First-principles data

* Ca3Ge2P4 (space group No. 14), (10-1) slab, Ge-terminated, with GeP beneath, from the bulk band edges: HSE06 ionization potential 4.4 eV
* AgCuAl2O4 (space group No. 187), (0001) slab, terminated by half a plane of Ag, with O beneath, from the bulk band edges: r²SCAN ionization potential 3.9 eV